{"compound": "SiO2/GaN structure with polar interfaces", "system": "Ga atom (bonded to 2 O at 1.78 to 2.04 Å and 2 N at 1.91 to 1.92 Å; 2.0 Å from the defect's centre; 0.7 Å into the GaN from the interface at the Ga face (0001) of GaN) at an N vacancy (charge 0; spin moment 1 μB; 1.3 Å into the GaN from the interface at the Ga face (0001) of GaN) in a stack", "method": "HSE06 ΔSCF", "remark": "atoms' shifts narrowly missed their lab check; one small model of the interface; the mean of any spin-split line; atoms move off their sites", "core-level Ga 2p binding-energy shift (relative to the same atom without the defect) [eV]": 0.37}
{"compound": "pseudomorphic Al0.25Ga0.75N on GaN(0001)", "system": "Ga atom (bonded to 1 H at 1.83 Å and 4 N at 1.97 to 2.03 Å; bonded to the added H; 1.6 Å into the GaN from the interface at the N face (000-1) of GaN) at interstitial H (charge -1; 2.3 Å into the GaN from the interface at the N face (000-1) of GaN) in a stack", "method": "PBEsol ΔSCF on HSE06 geometries", "remark": "atoms' shifts narrowly missed their lab check; one small model of the interface; the alloy is an ordered stand-in", "core-level Ga 2p binding-energy shift (relative to the mean line inside the GaN without the defect) [eV]": -0.69, "initial-state part of the Ga 2p shift (relative to the mean line inside the GaN without the defect) [eV]": -0.68, "final-state (screening) part of the Ga 2p shift (relative to the mean line inside the GaN without the defect) [eV]": -0.01}
{"compound": "amorphous Ga-Zn-O with Ga:Zn = 1:5", "system": "Ga atom (neighbours O at 1.81, 1.83 and 1.86 Å; H at 1.64 Å; nearest metal Zn at 2.88 Å; 1.64 Å from the defect) at an O vacancy holding two H (charge +2; as one H on metal and a hydroxyl; the missing O was bonded to 1 Ga and 3 Zn; nearest metals Ga at 1.7 Å, Zn at 2.1 Å, Zn at 2.1 Å, Zn at 2.3 Å and Zn at 3.4 Å)", "method": "HSE06 ΔSCF on r2SCAN geometries", "remark": "not checked against measurements; a learned potential made the glass; without the cell's charged background, about 0.2 eV higher per unit of positive charge", "core-level Ga 2p binding-energy shift (relative to its element's mean in the defect-free film) [eV]": 0.14}
{"compound": "amorphous Ga-Zn oxide (Ga:Zn = 1:1)", "system": "Ga atom (with a share of the trapped electrons; neighbours O at 1.88, 1.91 and 2.00 Å; nearest metal Zn at 2.38 Å; 1.34 Å from the defect) at an O vacancy with one H 4.0 Å away (charge -1; as H on metal; the missing O was bonded to 2 Ga and 2 Zn; the metals nearest to the vacant site are Ga at 1.3 Å, Zn at 1.8 Å, Zn at 2.1 Å, Zn at 3.2 Å and Zn at 3.4 Å)", "method": "LAK ΔSCF on r2SCAN geometries", "remark": "not checked against measurements; a learned potential made the glass; metals trap two of the electrons; without the cell's charged background, about 0.2 eV higher per unit of positive charge", "core-level Ga 2p binding-energy shift (relative to its element's mean in the defect-free film) [eV]": -1.00}
{"compound": "amorphous In-Ga-O with In:Ga = 1:5", "system": "Ga atom (neighbours O at 1.81, 1.82, 1.86 and 1.92 Å; nearest metal Ga at 2.76 Å; 2.17 Å from the defect) at an O vacancy (charge +2; the missing O was bonded to 1 In and 2 Ga; nearest metals Ga at 2.2 Å, In at 2.3 Å, Ga at 2.7 Å, Ga at 2.9 Å and Ga at 3.3 Å)", "method": "LAK ΔSCF on r2SCAN geometries", "remark": "not checked against measurements; a learned potential made the glass; without the cell's charged background, about 0.2 eV higher per unit of positive charge", "core-level Ga 2p binding-energy shift (relative to its element's mean in the defect-free film) [eV]": 0.55}
{"compound": "a-In–Ga–Zn–O with cation ratio In:Ga:Zn = 2:3:1", "system": "Ga atom (neighbours O at 1.81, 1.84, 1.87 and 1.89 Å; nearest metal Ga at 2.92 Å; 2.33 Å from the defect) at an O vacancy (charge +2; the missing O was bonded to 1 In, 2 Ga and 1 Zn; nearest metals Zn at 2.2 Å, Ga at 2.3 Å, Ga at 2.3 Å, In at 2.5 Å and Ga at 3.3 Å)", "method": "LAK ΔSCF on r2SCAN geometries", "remark": "not checked against measurements; a learned potential made the glass; includes a lasting rearrangement of the glass; without the cell's charged background, about 0.2 eV higher per unit of positive charge", "core-level Ga 2p binding-energy shift (relative to its element's mean in the defect-free film) [eV]": 0.82}